formula & symmetry & theory & effective mass of electrons [m_e] \\
\hline
Y2ScAlN4 & Cmmm, #65 & r²SCAN & 0.28 \\